Simulation summary

TaGa3 (space group I4/mmm), +2% biaxial strain in the (001) plane, other dimensions held by MS2 → density of states within about 0.2 eV of the Fermi level 0.221 states/eV per atom